First-principles data

ZnGeN2 (zinc germanium nitride) [#160], (11-20) surface, 6.4 Å thick layer; PBE; valence band maximum below the vacuum level: 5.65 eV
Hf2TiS3Se3 [Cm], sheet, 2 layers; rev-vdW-DF2; valence band maximum below the vacuum level: 5.76 eV
ordered W0.5Mo0.5S2 [#12], nanosheet, 4 layers thick; LDA; conduction band minimum below the vacuum level: 4.52 eV
In2Ga4PSb5 [Pm], Mg substituting for In (next to 4 Sb), 1 in 4; r2SCAN (remark: doubtful: it includes the strain energy of another functional's geometry); energy of substitution: 0.07 eV